Computed values

PBE0-D3(BJ)//ωB97X-D3(BJ) gives the gas-phase dissociative electron attachment e⁻ + RuH2(CO)4 → RuH(CO)4⁻ + H (remark: not checked against measurements) a thermochemical onset at 0 K of 0.35 eV.

rev-vdW-DF2 gives the surface reaction Ir(cyclo[CCHCHCHCH])_ads → Ir_ads + cyclo[CCHCHCHCH]_ads on Ir(211) (remark: this method missed its lab check) an activation barrier relative to the adsorbed reactant of 1.39 eV.

transition-state theory on r²SCAN+rVV10 gives the reaction H* + H* → H2(g) (recombinative desorption) at the two atoms of one dimer (Ge-H and Ge-H) on otherwise clean Ge(001)-2×1 at ε∥ = −3.0% (2.41 nm² cell) (remark: this method missed its lab check on barriers; a higher saddle may lie on the way; other bonds change too; the surface rearranged as it relaxed) a decadic logarithm of the kinetic constant for passing over the barrier, k in s⁻¹, at 300 °C of -3.1, a decadic logarithm of the kinetic constant for passing over the barrier, k in s⁻¹, at 400 °C of -0.6 and a decadic logarithm of the kinetic constant for passing over the barrier, k in s⁻¹, at 500 °C of 1.3.

transition-state theory on rev-vdW-DF2//r²SCAN+rVV10 predicts that tricarbonyl(cycloheptatriene)molybdenum adsorbed on a full inhibitor layer of (dimethylamino)trimethylsilane (bound by SiMe3(NMe2) + H* → SiC3H9* + C2H7N; 2.7 per nm²), less one molecule per cell, on amorphous Al$_{2}$O$_{3}$ with 7.2 OH/nm² (1.11 nm² cell) (remark: not checked against measurements; one patch of a glass that a learned potential made; the slab has a lower form; with estimated vibrations) has an Arrhenius parameter E$_{a}$ of molecular desorption at 250 °C of 0.79 eV, a log10 of the rate coefficient for molecular desorption in s⁻¹ at 150 °C of 10.5 and a log10 of the rate coefficient for molecular desorption in s⁻¹ at 250 °C of 12.3.

r²SCAN+rVV10 gives a C atom (in CHO2; bonded to H and 2 O) of reacted HCOOH (split into CHO2 (on Hf) and H (on O)) on clean (-111) face of HfO$_{2}$ in the monoclinic phase (coverage 0.76 per nm²) (remark: other products may be lower) a C–H bond length of 1.10 Å, a d$_{min}$(C–O) of 1.25 Å, a longest C–O bond of 1.26 Å and a vertical distance above the highest heavy atom of the adsorbate-free surface of 1.4 Å.

ωB97X-D3(BJ) predicts that gaseous SiCl2(CO)⁻ (doublet, anion of: carbonyldichlorosilicon) has a net Hirshfeld charge on the Si atom of -0.04 e, a partial charge per Cl atom (Hirshfeld) of -0.30 e, a charge on the carbonyl ligand from Hirshfeld population analysis of -0.36 e, an integrated spin density on the Si atom (Hirshfeld partitioning) of 0.26, a Hirshfeld spin density on each chlorine atom of 0.02 and a sum of Hirshfeld spin populations on C and O of the carbonyl ligand of 0.70.

RPBE//r²SCAN+rVV10 gives the reaction Zr(py)2* + 4 F* → Zr vacancy + ZrF4(py)2(g) (py = pyridine) at a top Zr atom (originally bonded to 6 F) on beta-ZrF$_{4}$ (-111) (1.80 nm² cell) (remark: not checked against measurements; a state may be metastable) a desorption energy of the volatile etch product of -0.48 eV.

transition-state theory with Eckart tunneling on PW6B95-D3(BJ)//ωB97X-D3(BJ) gives the gas-phase ligand exchange Rh(MeCp)(chd) + AlH3 → RhH(chd) + AlH2(MeCp) (chd: 1,3-cyclohexadiene) (remark: not checked against measurements; in ωB97M-V at 300 °C it's limited by the products' separation, so only an upper bound; one step's saddle wasn't found in DFT) a log10 rate constant (cm3 molecule-1 s-1, 100 °C, high-P limit) of -26.5, a log10 rate constant (cm3 molecule-1 s-1, 200 °C, high-P limit) of -22.3, a log10 rate constant (cm3 molecule-1 s-1, 300 °C, high-P limit) of -19.4 and a log10 rate constant (cm3 molecule-1 s-1, 400 °C, high-P limit) of -17.5.

HSE06 on r²SCAN geometries predicts that an O atom (bonded to 2 In and 1 Zn; 3.16 Å from the defect) at interstitial H (charge +1; as a hydroxyl; nearest metals Zn at 2.4 Å, In at 2.5 Å, Zn at 2.6 Å, In at 2.6 Å and In at 2.7 Å) in amorphous In-Zn oxide (In:Zn = 1:1) (remark: such values missed their lab check; a learned potential made the glass; the sign means little, as η is near 1) has a nuclear quadrupole coupling constant C_Q of ¹⁷O of -3.96 MHz.

ωB97M-V//ωB97X-D3(BJ) gives the gas-phase dissociative ionization e⁻ + SiPh(OMe)2 → SiPh(OMe)⁺ + OCH3 + 2 e⁻ (remark: not checked against measurements) a thermochemical onset at 0 K of 10.78 eV.

r²SCAN + T-matrix and Boltzmann transport gives a Si interstitial defect in zinc-blende BP (charge +2, no free-carrier scattering) (remark: this method missed its lab check on dopants that give free carriers) a 300 K lattice thermal conductivity at a defect density of 1E17 cm-3 of 471 W/m·K, a lattice component of the thermal conductivity at 300 K with 1 × 10¹⁸ defects per cm³ of 455 W/m·K, a κ$_{ph}$ (T = 300 K, n$_{def}$ = 1 × 10¹⁹ cm⁻³) of 366 W/m·K, a lattice contribution to the thermal conductivity at 300 K with 1 × 10²⁰ defects per cm³ of 195 W/m·K and a k$_{L}$ (300 K, defect conc. 1e21 cm⁻³) of 77.8 W/m·K.

rev-vdW-DF2//r²SCAN+rVV10 predicts that the reaction [C2H5O]* + Hf(NMe2)4 → NMe2* + [C2H5O]Hf(NMe2)3 (Hf(NMe2)4 = tetrakis(dimethylamido)hafnium) at a full inhibitor layer of ethanol (bound by EtOH → C2H5O* + ½ H2; 5.9 per nm²) on Mo (110), bare (1.54 nm² cell) (remark: not checked against measurements) has a ΔE, separated reactants → adsorbed products of 0.06 eV.

HSE06 predicts that a threefold-coordinated Si atom with three O neighbors and a dangling bond in the vicinity of the nitrided-SiO$_{2}$/Si(110) interface (6.1 Å into the amorphous SiO2 from interface 1) (remark: one site in one model; one charge is only metastable; a lower electronic state wasn't relaxed; a little of the charge lies in the stack's own bands; has a partly filled orbital; this method missed its lab check) has an optical (vertical) transition level ε$_{opt}$(-1→0) above the valence band edge of Si of 1.02 eV, a reorganisation energy released in charge state 0 after vertical charge transition from -1 of 1.04 eV and a ΔQ (0/-1) of 1.7 amu^½ Å.

r²SCAN+rVV10 gives the etch step *Ni + *OH + HCl(g) → *Ni-Cl + H2O(g) (HCl turning OH into H2O; once the site has reacted with 1 HCl) on (100)-oriented NiO with a clean surface (1.38 nm² cell) (remark: no Hubbard U) a Ni-Cl distance of the newly formed bond in the product of 2.26 Å.

r²SCAN-D4//ωB97X-D3(BJ) predicts that the unimolecular decomposition of AlCl2Br(g) to AlCl2(g) and Br(g) (remark: not checked against measurements) has a BDE at 0 K of 4.19 eV.

PBEsol (partly with r²SCAN force constants) + T-matrix and Boltzmann transport predicts that Ir on Si's site in 3C-SiC [F-43m] (charge +1, no free-carrier scattering, 1e20 defects/cm³) (remark: the same calculation in r2SCAN missed its lab check on dopants that give free carriers; the defect's scattering is probably a little low; from a small supercell, whose images affect the defect strongly) has a k$_{L}$ (T = 300 K, boundary scattering length 20 nm) of 29.9 W/m·K, a k$_{L}$ (T = 300 K, boundary scattering length 100 nm) of 65.5 W/m·K and a k$_{L}$ (T = 300 K, boundary scattering length 1000 nm) of 101 W/m·K.

optB88-vdW//rev-vdW-DF2 predicts that CHCCHCHCCH adsorbed on Ru(10-11) (remark: the same calculation in rev-vdW-DF2 missed its lab check on binding energies) has a harmonic free energy of adsorption at 10 Pa and 200 °C of -4.83 eV, a harmonic free energy of adsorption at 10 Pa and 300 °C of -4.50 eV and a harmonic free energy of adsorption at 10 Pa and 400 °C of -4.18 eV.

transition-state theory on HSE06-D3(BJ)//r²SCAN+rVV10 predicts that the reaction O-H* + Si(nPr)(OMe)3 → O-Si(nPr)(OMe)2* + MeOH (Si(nPr)(OMe)3 = trimethoxy(propyl)silane) on amorphous SiO2 with 4.1 OH per nm² (1.45 nm² cell, gas at 10 Pa) (remark: r2SCAN+rVV10 missed its lab check on sticking probabilities; one patch of a glass that a learned potential made; the slab has a lower form) has a log10 of the net rate per site in s⁻¹ at 150 °C, ignoring competing reactions of -4.9, a log10 of the net rate per site in s⁻¹ at 250 °C, ignoring competing reactions of -4.0, a log10 of the net rate per site in s⁻¹ at 350 °C, ignoring competing reactions of -4.1 and a log10 of the net rate per site in s⁻¹ at 450 °C, ignoring competing reactions of -4.1.

G₀W₀@r²SCAN + r²SCAN+rVV10 relaxation energies predicts that Mo-site Hf in molybdenite (MoS$_{2}$) [P6$_{3}$/mmc, no. 194] (remark: spin-orbit coupling matters here, and is left out; less sure for a partly filled d or f shell; not converged with the cell's size; not checked against measurements) has a (0/-1) thermodynamic transition level above the valence band edge of 0.30 eV and a (-1/-2) thermodynamic transition level above the valence band edge of 0.75 eV.

ωB97M-V//ωB97X-D3(BJ) predicts that gaseous Cu(NH2)2 (name: diamidocopper) (remark: not checked against measurements) has an AIE (cation rearranges) of 7.62 eV.

ωB97M-V//ωB97X-D3(BJ) predicts that the gas-phase fragmentation of GaFCl$_{2}$⁺ to Cl⁺ and neutral GaFCl (remark: not checked against measurements) has a dissociation energy D_0 of 5.38 eV.

r²SCAN+rVV10 gives MoO2Cl2 adsorbed on H-passivated Si(100)-2×1 with each dimer atom bonded to one H (1.18 nm² cell) (remark: a lower, reacted state exists) a nearest-neighbour distance from the molecule's Mo to surface H of 2.64 Å.

PBEsol predicts that t-phase HfO$_{2}$ (P42/nmc) with 18.8% Al (cation-site basis) and 4.69% compensating O vacancies (O-site basis) (stress-free, one quasi-random Hf26Al6O61 cell) (remark: the same calculation in r2SCAN+rVV10 missed its lab check; the tetragonal cell is distorted, and is tetragonal only on average) has an average low-frequency dielectric constant at constant strain of 24.6, a lowest principal low-frequency permittivity at constant strain, electronic plus ionic of 19.1, a middle principal static relative permittivity at fixed strain of 24.8 and a highest principal static relative permittivity at constant strain of 30.0.

r²SCAN gives wurtzite Ga0.75Sc0.25N with Y on 8.33% of the cation sites (stress-free, one quasi-random Ga32Sc12Y4N48 cell) (remark: not checked against measurements) an a lattice parameter of 3.333 Å and a lattice parameter c of 5.218 Å.